- SrCu2As2(1 0 0) surface (P4/nmm), d_slab = 6.4 Å: optPBE-vdW (remark: doubtful: it includes the strain energy of another functional's geometry) surface energy 0.77 J m-2
- Pt3Ni7(1 1 0) surface (C2/m), d_slab = 14.0 Å: GGA-PBEsol surface energy 2.55 J m-2